First-principles data

a learned potential predicts that Li2Ga2O(BO3)2 [C2, #5] (pair: Ga Li) has a minimum MLIP antisite pair formation energy (cells relaxed with the MLIP, not with DFT) of 3.09 eV and a ΔE of the lowest-energy other atomic arrangement vs. the reference crystal by machine-learning force field (minimal cells, or any cell if clearly more stable than the reference, MLFF-relaxed and not DFT-relaxed) of 126 meV/atom.